Computed values

[HSE06 with spin–orbit coupling] Sr3Li4Ge2N6 (C2/m), conduction-band electrons: maximum S²σ/τ at 300 K = 9.4 ×10¹⁰ W/(m K² s), maximum S²σ/τ at 600 K = 27 ×10¹⁰ W/(m K² s), maximum S²σ/τ at 900 K = 44 ×10¹⁰ W/(m K² s)